Calculated properties

According to PET-OMat, on slabs that it relaxed and DFT didn't, Nb4Co5Sb5 (space group I-4) (face: (0 0 1)) has an area-weighted surface energy ⟨γ⟩ from the Wulff construction (MLIP-relaxed slabs, no DFT relaxation) of 1.56 J m-2, a surface area contribution of the main facet family to the equilibrium morphology (slabs optimised with an ML potential alone) of 23 %, an equilibrium morphology flatness (slabs optimized with a machine-learning force field alone) of 1, an equilibrium crystal shape (ECS) elongation from MLIP-only slab relaxations of 1.02, a Wulff shape sphericity from slabs relaxed only with a machine-learned potential of 0.96 and a fraction of the equilibrium crystal shape covered by {001} facets, from slabs relaxed only with a machine-learned potential of 3 %.

According to PET-OMat, on slabs that it relaxed and DFT didn't, rhombohedral LaUSe2 (space group R-3m) has an area-weighted surface energy ⟨γ⟩ from the Wulff construction (MLIP-relaxed slabs, no DFT relaxation) of 0.50 J m-2, a surface area contribution of the main facet family to the equilibrium morphology (slabs optimised with an ML potential alone) of 100 %, an equilibrium morphology flatness (slabs optimized with a machine-learning force field alone) of 1, an equilibrium crystal shape (ECS) elongation from MLIP-only slab relaxations of 1 and a Wulff shape sphericity from slabs relaxed only with a machine-learned potential of 0.81.